Computed values

- ordered Cd0.5Zn0.5Se0.25Te0.75 in Pmm2, no. 25: HSEsol calculated bandgap energy 1.39 eV
- C2N2S2Se in Pnma, no. 62, at p = 1 GPa: PBEsol+D3(BJ) calculated bandgap energy 1.92 eV